DFT results

neutral C atom interacting with a neutral Si atom in vacuum, lowest-lying state found, central collision (b = 0), energy in the centre-of-mass frame
functional: scalar-relativistic LDA
remark: not checked against measurements
distance of closest approach at 1000 eV: 0.2878 angstrom
distance of closest approach at 3000 eV: 0.1601 angstrom

neutral K atom interacting with a neutral Ge atom in vacuum, lowest-lying state found, central collision (b = 0), energy in the centre-of-mass frame
functional: scalar-relativistic PBE0
remark: not checked against measurements
distance of closest approach at 1 eV: 2.157 angstrom
distance of closest approach at 3 eV: 1.951 angstrom
distance of closest approach at 10 eV: 1.610 angstrom
distance of closest approach at 30 eV: 1.316 angstrom
distance of closest approach at 100 eV: 1.012 angstrom
distance of closest approach at 300 eV: 0.745 angstrom